With DFT (r2SCAN), we obtain for Cu2MgIn2S5 (Cm) a magnetic moment of 0.0 μB/atom.
With r2SCAN+rVV10, we obtain for SnSb (P-3m1) a magnetic moment of 0.0 μB/atom.
Calculations on V6ZnSn (R-3m) with DFT (r2SCAN) yield a magnetic moment of 0.0 μB/atom.
Calculations on LaGa3O3 (P-3m1) with DFT (r2SCAN) yield a magnetic moment of 0.0 μB/atom.
With DFT (r2SCAN), we obtain for ordered In0.5Ga1.5O3 (Pbca) a magnetic moment of 0.0 μB/atom.
With r2SCANh, we obtain for Li2GeO3 (Cmc21) a magnetic moment of 0.0 μB/atom.
With DFT (r2SCAN), we obtain for SrBi2NiSe5 (P-1) a magnetic moment of 0.0 μB/atom.
With r2SCAN+rVV10, we obtain for Ta3Ir3Bi2 (Cm) a magnetic moment of 0.0 μB/atom.
Calculations on ZrNbMoN2 (P4/nmm) with DFT (r2SCAN) yield a magnetic moment of 0.0 μB/atom.
With DFT (r2SCAN), we obtain for Pd3Te2 (P-421m) a magnetic moment of 0.0 μB/atom.
Calculations on HgBe3O4 (Pmn21) with r2SCAN+rVV10 yield a magnetic moment of 0.0 μB/atom.
With DFT (r2SCAN), we obtain for Cu2IrO5 (C2/c) a magnetic moment of 0.0 μB/atom.
With DFT (r2SCAN), we obtain for SmAgUO5 (P4/nmm) (remark: 4f moments left out) a magnetic moment of 0.0 μB/atom.
With DFT (r2SCAN), we obtain for Ga2Ge7 (R-3m) a magnetic moment of 0.0 μB/atom.
With r2SCAN+U, we obtain for InVO3 (Pbcm) a magnetic moment of 0.0 μB/atom.
Calculations on AgCo2InTe6 (P21) with r2SCAN+rVV10 (remark: the magnetic order is undecided) yield a magnetic moment of 0.2 μB/atom.